## AlMe2Cl adsorbed on α-cristobalite SiO2(101) with 4.9 Cl per nm², 0.61 intact molecules per nm²
ωB97M-V//r2SCAN+rVV10 results
remark: not checked against measurements; at best metastable, as a reacted form is lower in r2SCAN+rVV10
ΔE_ads relative to ½ [Al(CH3)2Cl]2(g): 0.15 eV

## atomic hydrogen adsorbed on the Al–Ir-terminated (110) surface of IrAl, 2.0 H atoms per nm², energetically preferred site
r2SCAN+rVV10 on rescaled rev-vdW-DF2 geometries results
remark: the same calculation in rev-vdW-DF2 missed its lab check on pure metals
adsorption energy of H relative to ½ H2(g) (negative = exothermic): -0.72 eV

## AlMe2Cl adsorbed on AlN(10-10), with one OH on each top Al and one H on each top N, 1.08 intact molecules per nm²
ωB97M-V//r2SCAN+rVV10 results
remark: not checked against measurements; the surface is metastable, as it has a lower form
ΔE_ads relative to ½ [Al(CH3)2Cl]2(g): -1.08 eV

## one H2 molecule on freestanding O-doped porous monolayer h-BN (one N and the three adjacent atoms removed, O substituting for the 6 rim atoms)
HSE06-D3(BJ) on r2SCAN+rVV10 geometries results
remark: r2SCAN+rVV10 missed its lab check on the few such cases measured
adsorption energy at the physisorption minimum (negative for binding): -0.078 eV

## atomic carbon adsorbed on the Al–Co-terminated (110) surface of CoAl, 1.5 C atoms per nm², energetically preferred site
rev-vdW-DF2 results
remark: this method missed its lab check on pure metals
C adsorption energy relative to gas-phase CH4 − 2 H2 (negative = exothermic): 1.59 eV

## single H2O molecule on freestanding graphene with a pore formed by removing two fused rings (ten carbons) and capping each of the 8 edge atoms with one H
RPBE-D3(0) on r2SCAN+rVV10 geometries results
remark: r2SCAN+rVV10 missed its lab check on the few such cases measured
adsorption energy at the physisorption minimum (negative for binding): -0.330 eV

## one Ne atom on free-standing monolayer 1H-WSe2 with two Se vacancies, one in each face and as close as they can be
rev-vdW-DF2 on r2SCAN+rVV10 geometries results
remark: r2SCAN+rVV10 missed its lab check on the few such cases measured
adsorption energy at the physisorption minimum (negative for binding): -0.060 eV

## DMAC on Si(110) with every top-layer Si atom capped by one H, 0.80 intact molecules per nm²
rev-vdW-DF2//r2SCAN+rVV10 results
remark: not checked against measurements
ΔE_ads relative to ½ [Al(CH3)2Cl]2(g): 0.16 eV

## Ge(100)-(2×1) with one OH and one H on each dimer (OH all on the same side of the row) and adsorbed AlCl3, 0.78 intact molecules per nm²
rev-vdW-DF2//r2SCAN+rVV10 results
remark: not checked against measurements
adsorption energy E_ads, with ½ E(Al2Cl6) as the adsorbate reference: -1.56 eV

## clean (110)-oriented GaSb surface, reaction GaCH3(g) → GaCH3* (adsorption of a growth species), surface cell area 1.58 nm²
RPBE//r2SCAN+rVV10 results
remark: not checked against measurements
adsorbate binding energy Eb (negative if bound): -1.13 eV

## AlMe2Cl adsorbed on hydroxylated α-Al2O3(1-102), with 4.1 terminal OH and 4.1 bridging OH per nm², coverage 0.82 per nm², intact
r2SCAN+rVV10 results
remark: not checked against measurements
ΔE_ads relative to ½ [Al(CH3)2Cl]2(g): -1.70 eV

## AlCl3 adsorbed on bare rutile GeO2(110), coverage 0.93 per nm², intact
HSE06-D3//r2SCAN+rVV10 results
remark: not checked against measurements; depends on the slab's thickness
adsorption energy E_ads, with ½ E(Al2Cl6) as the adsorbate reference: -2.11 eV

## one Ne atom on free-standing monolayer h-BN with a four-atom hole (one N and its three neighbours) whose 6 rim atoms each carry one H
HSE06-D3(BJ) on r2SCAN+rVV10 geometries results
remark: r2SCAN+rVV10 missed its lab check on the few such cases measured
adsorption energy at the physisorption minimum (negative for binding): -0.040 eV

## AlMe2Cl adsorbed on bare β-Si3N4(0001), 0.67 intact molecules per nm²
rev-vdW-DF2//r2SCAN+rVV10 results
remark: not checked against measurements; the surface is metastable, as it has a lower form; at best metastable, as a reacted form is lower in r2SCAN+rVV10
ΔE_ads relative to ½ [Al(CH3)2Cl]2(g): -3.13 eV

## AlMe2Cl adsorbed on GaN(0001), with three Cl for every four top Ga atoms, coverage 0.95 per nm², intact
rev-vdW-DF2//r2SCAN+rVV10 results
remark: not checked against measurements; the slab has an unscreened polarization field; at best metastable, as a reacted form is lower in r2SCAN+rVV10; a bond of the surface opens
ΔE_ads relative to ½ [Al(CH3)2Cl]2(g): 0.22 eV

## Me3Al on the unpassivated GaP(110) surface, 0.80 intact molecules per nm²
rev-vdW-DF2//r2SCAN+rVV10 results
remark: the same calculation in r2SCAN+rVV10 missed its lab check
adsorption energy relative to ½ Al2Me6: -0.74 eV

## AlMe2Cl adsorbed on hydroxylated monoclinic ZrO2(-111), with 2.3 terminal OH, 2.3 bridging OH and 2.3 H2O per nm², coverage 0.75 per nm², intact
r2SCAN+rVV10 results
remark: not checked against measurements; a bond of the surface opens
ΔE_ads relative to ½ [Al(CH3)2Cl]2(g): -1.55 eV

## trimethylaluminium on clean Cu(110), 0.93 intact molecules per nm²
rev-vdW-DF2 results
remark: the same calculation in r2SCAN+rVV10 missed its lab check
adsorption energy relative to ½ Al2Me6: -0.93 eV

## atomic F on the stepped Mo(321) surface, 1.8 F atoms per nm², energetically preferred site
RPBE on rescaled rev-vdW-DF2 geometries results
remark: the same calculation in rev-vdW-DF2 missed its lab check on pure metals
adsorption energy (F taken from gaseous HF minus ½ H2, negative if exothermic): -1.71 eV

## dimethylaluminium chloride adsorbed on adsorbate-free GaAs(110), 0.74 intact molecules per nm²
RPBE-D3//r2SCAN+rVV10 results
remark: the same calculation in r2SCAN+rVV10 missed its lab check
ΔE_ads relative to ½ [Al(CH3)2Cl]2(g): -0.74 eV

## AlMe3 adsorbed on fluorinated monoclinic HfO2(001), with 7.6 bridging F per nm², 0.95 intact molecules per nm²
HSE06-D3//r2SCAN+rVV10 results
remark: not checked against measurements; one of several forms of this termination; the surface is metastable, as it has a lower form
adsorption energy relative to ½ Al2Me6: -1.32 eV

## AlMe2Cl adsorbed on a free monolayer of MoS2, with one top S in 16 missing, 0.72 intact molecules per nm²
RPBE-D3//r2SCAN+rVV10 results
remark: not checked against measurements
ΔE_ads relative to ½ [Al(CH3)2Cl]2(g): -0.18 eV

## clean (110)-oriented AlAs surface, reaction As2(g) → As2* (adsorption of a growth species), surface cell area 1.36 nm²
r2SCAN+rVV10 results
remark: not checked against measurements
adsorbate binding energy Eb (negative if bound): -1.49 eV

## atomic sulfur adsorbed on the Al–Ni-terminated (110) surface of NiAl, 1.4 S atoms per nm², energetically preferred site
rev-vdW-DF2 results
remark: this method missed its lab check on pure metals
adsorption energy of S relative to H2S(g) − H2(g) (negative = exothermic): -1.72 eV